Simulation summary

Compound	Space group	System	Theory	Remark	Substitution energy [eV]
La2Y2Zr3O12	R-3	Lu substituting for La, 1 in 4	GGA-PBEsol	-	0.15
ZrPt2S3Se3	P3m1	As substituting for Se (site 2 of 3), 1 in 12	HSE06+D3(BJ)	doubtful: it includes the strain energy of another functional's geometry	0.51
tetragonal Zn5CuIr2	I4/mmm	Ru on the Ir site, 1 of 8 replaced	r2SCAN+D3(BJ)-ATM+SOC	doubtful: it includes the strain energy of another functional's geometry	0.26
triclinic Hg2Cd3Se4Te	P1	Cu on the Hg site (next to 2 Se and 2 Te), 1 of 6 replaced	r2SCAN+D3(BJ)	doubtful: it includes the strain energy of another functional's geometry	0.53
triclinic Sn2La6Te3S	P-1	Hf on the La site (next to 2 S, 1 Sn and 3 Te), 1 of 18 replaced	r²SCAN	-	3.26
trigonal In4Sr2Ba3	P-3m1	Hf on the Sr site, 1 of 8 replaced	PET-MAD-S 1.6 (machine-learned potential)	-	1.96
4H-SiC	P63mc	W substituting for Si (site 1 of 2), 1 in 16	r2SCAN+rVV10	-	4.75
cubic barium iron tantalate (Ba2FeTaO6)	Fm-3m	Mn on the Fe site, 1 of 4 replaced	r²SCAN	not the ground state	-0.89
monoclinic Zn2MgRb2Se4	C2/m	Cu on the Mg site, 1 of 4 replaced	r2SCAN+rVV10	doubtful: it includes the strain energy of another functional's geometry	3.03
tetragonal Pt3HfY2Si4	P-4m2	Au on the Pt site (8-fold site), 1 of 9 replaced	HSE	-	1.34
orthorhombic Pt3Cs2Se4	Fmmm	P on the Se site, 1 of 16 replaced	r2SCAN+D3(BJ)	-	0.95
LaScB2O6	R-3	Y substituting for La, 1 in 4	r²SCAN	-	0.02
rhombohedral Al2Co3Mo3	R32	Pb on the Al site, 1 of 8 replaced	r²SCAN	-	2.39
Pd3Ag7	P-1	Pt substituting for Ag (site 3 of 4), 1 in 21	r²SCAN	-	0.06
orthorhombic Hg2CdS2Se	Cmc21	Cl on the Se site, 1 of 6 replaced	GGA-PBEsol	-	-0.20
TbB6	Pm-3m	La substituting for Tb, 1 in 4	optPBE-vdW	-	-0.78
Ta4Nb3V	P4/mmm	Pb substituting for Nb (14-fold site), 1 in 12	GGA-PBEsol	-	0.72
gamma-Nb4N3	I4/mmm	Fe substituting for Nb (5-fold site), 1 in 20	PET-OMat-S (machine-learned potential)	-	1.86
Pd3NiGa4	R3	Au substituting for Ni, 1 in 4	r²SCAN	-	0.04
cubic BiZr6Sb	Pm-3	As on the Bi site, 1 of 4 replaced	r2SCAN-L	doubtful: it includes the strain energy of another functional's geometry	-0.83
B2 cobalt monoaluminide	-	Ge on the Al site, 1 of 16 replaced	HSE	-	1.49
trigonal PtSn3S4Se4	P3m1	Ga on the Sn site (site 1 of 3), 1 of 9 replaced	HSE	doubtful: it includes the strain energy of another functional's geometry	0.63
In2GaAs2Sb	Pmm2	Al substituting for Ga (next to 4 As), 1 in 4	r2SCAN+SOC	doubtful: it includes the strain energy of another functional's geometry	-0.37
tetragonal Ag8As	I4/mmm	Pt on the Ag site (next to 11 Ag and 1 As), 1 of 24 replaced	r²SCAN	-	-0.27